Computed values

Crystal, Case, Method, Remark, Result
InGaZnO4 with an amorphous structure, "9 O atoms (those within 4 Å of the defect) at an O vacancy (charge +2; the missing O was bonded to 2 Ga and 1 Zn; nearest metals Zn at 1.8 Å, Ga at 2.2 Å, Ga at 2.3 Å, Zn at 2.9 Å and Zn at 3.4 Å)", DFT (r2SCAN), "not checked against measurements; a learned potential made the glass; without the cell's charged background, about 0.2 eV higher per unit of positive charge", mean initial-state O 1s binding-energy shift (relative to the same atoms without the defect) -0.09 eV
bare Cu(111) surface, "HfCl4 adsorbed on a full inhibitor layer of pyrrole (bound by pyrrole → C4H4N* + ½ H2; 4.0 per nm²), 1.48 nm² cell", transition-state theory on rev-vdW-DF2//r2SCAN+rVV10, "not checked against measurements; the inhibitors move aside, over an unknown barrier; with estimated vibrations", Arrhenius activation energy of molecular desorption (250 °C) 0.84 eV; log10 of the rate constant of molecular desorption in s⁻¹ (150 °C) 6.8; log10 of the rate constant of molecular desorption in s⁻¹ (250 °C) 8.7; log10 of the rate constant of molecular desorption in s⁻¹ (350 °C) 10.0